Simulation summary

| Crystal | System | Method | Remark | Change in adsorption energy from the clean surface (positive if weaker) [eV] |
|---|---|---|---|---|
| SiH(CH₃)₃ adsorbed on I-precovered Mo(110) with 5.3 I atoms per nm² | slab area 1.12 × 10⁻¹⁴ cm² per cell | optB88-vdW//rev-vdW-DF2 | the same calculation in rev-vdW-DF2 missed its lab check on clean surfaces; an adsorbed state may be short-lived; it may split as it lands | 0.04 |
| HCHO adsorbate on Ru(0001) predosed with 1.3 hfac per square nanometre | 1.59 nm² cell, hfac: hexafluoroacetylacetonate | optB88-vdW//rev-vdW-DF2 | the same calculation in rev-vdW-DF2 missed its lab check on clean surfaces; the clean surface's cell may differ in width | -0.07 |
| CH₂CH₂I adsorbed on an Ir(111) slab already carrying 2.5 Me-amd per nm² | 1.61 nm² cell, Me-amd: N,N'-dimethylacetamidinate | RPBE//rev-vdW-DF2 | the same calculation in rev-vdW-DF2 missed its lab check on clean surfaces; the clean surface's cell may differ in width | 0.53 |